At the GGA-PBEsol level, LiNbCoAl (space group F-43m) shows a bulk modulus of 155 GPa.
According to HSE, Al5 As3 N1 P1 (space group R3m, No. 160) (at 6 GPa) has a ΔV/V0 of -5.814 %.
According to MACE-MPA-0 (machine-learned potential), ordered Hf0.8Zr0.2Fe (space group P4/mmm, No. 123) has a formation enthalpy of -0.29 eV/atom.
At the r²SCAN level, BaEu4Y4 (space group I4/mmm) shows a C13 of 20.18 GPa, a C33 of 29.66 GPa, a C44 of 21.67 GPa, a maximum site-projected spin moment of 7.197 μ_B, a Poisson's ratio from the Hill-averaged bulk and shear moduli of 0.272 and a longitudinal wave velocity of the polycrystalline aggregate of 2.672 km/s.
According to WC, CsBrF2 (space group R-3m) has a me* of 1.27 m_0.
According to r²SCAN, Hf5AlC2 (space group P-6m2) has a density of 11.44 g/cm^3, a mean nearest-neighbour (NN) spacing of 2.468 Å, an a of 3.248 Å, a cell length c of 14.99 Å and a mean first-shell distance ⟨R⟩ for the Hf site of 2.745 Å.
According to mBEEF, Co1 Mo1 Nb1 (space group P3m1, No. 156) (remark: doubtful: it includes the strain energy of another functional's geometry) has a formation enthalpy of 0.28 eV/atom.
According to rev-vdW-DF2, N1 O1 (space group P21/c, No. 14) has a me* of 2.90 m_0.